KRbH₂F₄ [I422, #97] (at 8 GPa) was studied in PBEsol, where its average volume per atom equals 12.0 A^3/atom.

Sr2ZrAlO6 [Fm-3m] was studied in PET-OMAD-S (machine-learned potential), where its longitudinal wave velocity of the polycrystalline aggregate equals 7.018 km/s, its polycrystalline shear wave velocity equals 3.811 km/s and its Debye characteristic temperature from elastic data equals 547.7 K.

Within MS0, LiScPb2O6 [R3] (+0.8% uniaxial strain along [11-20]) is found to have a calculated minimum direct band gap of 1.406 eV.

Pd₄AuCu intermetallic [P4/mmm, #123] was studied in EAM (force field), where its second-order elastic constant C44 equals 65.58 GPa, its Voigt-Reuss-Hill Poisson ratio ν_VRH equals 0.387, its longitudinal wave velocity of the polycrystalline aggregate equals 4.212 km/s, its polycrystalline shear wave velocity equals 1.806 km/s and its Debye characteristic temperature from elastic data equals 248.1 K.

ScIn2S4 [Imma] was studied in HSE06, where its average volume per atom equals 23.3 A^3/atom.

the molybdenum aluminum carbide Mo₂Al₂C [P6₃/mmc, #194] was studied in PET-OMAD-S (machine-learned potential), where its formation energy equals -0.17 eV per atom.

YbPdLi₄ intermetallic [F-43m, #216] was studied in r2SCAN (remark: doubtful), where its D(E) averaged from about 0.2 eV below to about 0.2 eV above EF equals 0.801 states/eV per atom.

Ag3HF2 [P-3m1] was studied in MS0, where its average volume per atom equals 13.0 A^3/atom.

Li₂TlAsI₆ [R-3, #148] was studied in HSE06, where its calculated VBM–CBM gap equals 2.63 eV.

MgTaIr2 [P4/mmm] was studied in PBEsol, where its average volume per atom equals 15.4 A^3/atom.

BiSbS₃ [Pmn2₁, #31] was studied in rVV10 (remark: without LO-TO splitting), where its highest Γ-point phonon frequency equals 296 cm^-1.

Within AK13, K₂Rb₂SSe [P4mm, #99] is found to have a median ħω of optical transitions of 8.172 eV.

Within mBJ, the yttrium titanium molybdenum oxide Y₂TiMoO₈ [I-4, #82] (remark: doubtful) is found to have a direction-averaged hole mass mh (harmonic mean) of 3.284 m_0.

Within HSEsol, Y₄Au₃Li intermetallic [P4/mmm, #123] is found to have an average volume per atom of 23.1 A^3/atom.

Within r2SCAN, HgZn₃STe₃ [R3m, #160] (on the lattice of HgCd3STe3) is found to have a mean nearest-neighbour distance of 2.684 Å and an average distance from the Zn site to its 4 nearest neighbors of 2.729 Å.

Within optB88-vdW, the magnesium mercury zinc selenide MgHgZn₂Se₄ [R3m, #160] (remark: doubtful: the gap is so narrow that the bands may be inverted) is found to have an electron effective mass m* of 0.05 m_0.